DFT results

InAl2P2As (space group Cm), (010) surface, 6.0 Å film by r2SCAN meta-GGA => electron affinity χ 4.79 eV
Hg2SSe (space group I-42d), (110) surface, 10.6 Å film by r2SCAN+rVV10 => electron affinity χ 4.96 eV
BeS2Zn, (010) slab, ≈7-Å-thick layer, film plane {110} in the underlying cubic frame, outermost S exchanged for Te by HSE06 hybrid DFT => electron affinity χ 2.90 eV
ordered Cd0.5Hg0.5Te (space group P21/c, monoclinic), two-dimensional (2D) nanosheet, 3 monolayers by HSE12 => electron affinity χ 4.16 eV
AlLaO6Ru2(110) (space group Pmn21, orthorhombic), 8.9 Å thick film by DFT (PBEsol) => electron affinity χ 3.90 eV
MgCd2SSe2 (space group Imm2), (100) surface, 12.6 Å film by HLE17 => electron affinity χ 4.79 eV
CaO3Sn(110) (space group Cmcm, orthorhombic), 9.0 Å thick film by r2SCAN meta-GGA => electron affinity χ 3.77 eV
W2Se3Te (space group P2/m), sheet, 1 layer by r2SCAN+D3(BJ)-ATM (remark: doubtful) => electron affinity χ 3.85 eV
Cs2PdHgCl6 (space group I4/mmm), (100) surface, 11.1 Å film by r2SCAN meta-GGA => electron affinity χ 5.00 eV
NpCl3 (space group P63/m), (0001) surface, 10.5 Å film by HSE06 hybrid DFT => electron affinity χ 2.66 eV
Mg2SSe (space group Pmmn), (010) surface, 21.3 Å film by DFT-LDA => electron affinity χ 3.30 eV
Ge2Si(101) (space group I41/amd, tetragonal), film thickness: 11.6 Å, termination: H by AM05 => electron affinity χ 3.17 eV